DFT (PBE) predicts that Na2CaPbO4 in P2/c has a calculated bandgap of 1.34 eV.

r2SCAN+rVV10 gives C3N3Br3 in C2/c a calculated bandgap of 3.75 eV.

HSE06 hybrid DFT gives KCuAsO4 in I-4 a calculated bandgap of 3.67 eV.

DFT (PBE) gives LiBe2BS4 in Pmn21 a calculated bandgap of 3.23 eV.

HSE06 hybrid DFT gives RbTlBr3 in C2/m a calculated bandgap of 2.60 eV.

r2SCAN meta-GGA predicts that K4Cu2Sb3Te8 in R3m has a calculated bandgap of 0.00 eV.

r2SCAN+rVV10 gives Li3Rh2 in Pnma a calculated bandgap of 0.00 eV.

HSE06 hybrid DFT predicts that BaSi2O5 in Pmn21 has a calculated bandgap of 6.63 eV.

r2SCAN meta-GGA predicts that SmVO4 in I41/amd (remark: 4f levels left out) has a calculated bandgap of 3.36 eV.

HSE06 hybrid DFT gives Cs2AuI in R-3m a calculated bandgap of 3.53 eV.

DD-RSH-CAM with spin-orbit coupling predicts that Li2AgI3 in P-3m1 has a calculated bandgap of 4.28 eV.

HSE06 hybrid DFT gives Al(OH)F2 in Cmm2 a calculated bandgap of 7.01 eV.

HSE06 hybrid DFT gives La2SnI2 in P-3m1 a calculated bandgap of 0.50 eV.

r2SCAN+rVV10 gives Rb2FePd2Se4 in Fmmm a calculated bandgap of 0.69 eV.

HSE06 hybrid DFT predicts that AuBr in Cmme has a calculated bandgap of 2.33 eV.

HSE06 hybrid DFT gives Cs3Cd2F7 in P4/mmm a calculated bandgap of 5.72 eV.

HSE06 hybrid DFT predicts that CaHfF6 in P3 has a calculated bandgap of 8.94 eV.

HSE06 hybrid DFT gives Na2CaSnS4 in I-42m a calculated bandgap of 3.21 eV.

HSE06 hybrid DFT predicts that BaPtTe in P213 has a calculated bandgap of 0.86 eV.

HSE06 hybrid DFT gives Cs2NaP7 in Cc a calculated bandgap of 2.75 eV.

HSE06 hybrid DFT gives Cs2TiS3 in C2/m a calculated bandgap of 2.55 eV.

HSE06 hybrid DFT predicts that Rb2NaAu3Bi2 in P21/m has a calculated bandgap of 1.00 eV.

r2SCAN meta-GGA gives Ca2YRuO6 in Cmc21 a calculated bandgap of 0.83 eV.

r2SCAN+rVV10 predicts that LiAlZr2S6 in P-31m has a calculated bandgap of 1.18 eV.

DD-RSH-CAM with spin-orbit coupling predicts that LiBaYSe3 in P21/m has a calculated bandgap of 2.64 eV.

r2SCANh predicts that ilmenite-type ZnSiO3 has a calculated bandgap of 5.80 eV.

r2SCAN meta-GGA predicts that Cu2Pd5O8 in Immm has a calculated bandgap of 0.00 eV.

HSE06 hybrid DFT gives α-AlF3 a calculated bandgap of 10.24 eV. Measurements on AlF3 (R-3c) find a band gap of 11.0 eV (approximate value).

HSE06 hybrid DFT predicts that LiSnN in R3m has a calculated bandgap of 1.81 eV.

r2SCAN meta-GGA predicts that Ni5Ge3 in C2/c has a calculated bandgap of 0.00 eV.

G0W0 with spin-orbit coupling gives SrCdHf2O6 in Pmn21 a calculated bandgap of 4.93 eV.

HSE06 hybrid DFT gives Ni4Mn5F18 in P321 a calculated bandgap of 4.67 eV.